Calculated properties

Compound & Symmetry & Theory & Cell volume per atom [A^3/atom] \\
\hline
Co3AsP & P4/nmm & r2SCAN+rVV10 & 13.5 \\